Computed values

Crystal & Case & Functional & Remark & Result \\
\hline
clean surface of Al2O3 in the amorphous phase & surface Al atom (bonded to 5 O; 2.4 Å below the adsorbate-free surface's top heavy atom) beside intact adsorbed PH3, adsorbed at an areal density of 0.90/nm² & PBEsol ΔSCF on r²SCAN+rVV10 geometries & its lab check passed, but had no case like this; one small patch, and a learned potential made the glass; its calibration, in a metal, may not carry over & core-level Al 2p3/2 binding energy (from the vacuum level of the adsorbate-free surface, calibrated to one measured line) 80.03 eV \\
AlN(0001) with 75% F coverage relative to the top-layer Al sites & surface Al atom (bonded to 3 N, and to O of the adsorbate; 1.7 Å below the adsorbate-free surface's top heavy atom) beside intact adsorbed EtOH, adsorbed at an areal density of 1.00/nm² & PBEsol ΔSCF on r²SCAN+rVV10 geometries & its lab check passed, but had no case like this; the slab has an unscreened polarization field; the slab's own field lowers the top's lines by roughly 0.55 eV against the substrate's; its calibration, in a metal, may not carry over; a bond of the surface opens & core-level Al 2p3/2 binding energy (from the vacuum level of the adsorbate-free surface, calibrated to one measured line) 80.15 eV \\
bare Al(111) & surface Al atom (bonded to H and 9 Al; level with the adsorbate-free surface's top heavy atom; one of 2 alike) beside the adsorbed product of the step H2 → H* + H* (H2 dissociates at a bond to H), coverage 0.91 per nm² & RPBE ΔSCF on r²SCAN+rVV10 geometries & its lab check passed, but had no case like this; the product may have lower forms & core-level Al 2p3/2 binding energy (from the Fermi level, calibrated to one measured line) 72.78 eV; core-level Al 2p3/2 binding-energy shift (relative to the substrate's own line) 0.14 eV \\
hydroxylated m-HfO2(-111) slab with 2.3 singly coordinated and 2.3 bridge-bonded OH groups per nm² of surface & Al atom (in C2H6Al; bonded to 2 C, and to 2 O of the surface) of the adsorbed product of the step O-H* + AlMe3 → O-AlMe2* + CH4, adsorbed at an areal density of 0.76/nm² & PBEsol ΔSCF on r²SCAN+rVV10 geometries & its lab check passed, but had no case like this; its calibration, in a metal, may not carry over; the product may have lower forms & core-level Al 2p3/2 binding energy (from the vacuum level of the adsorbate-free surface, calibrated to one measured line) 77.96 eV \\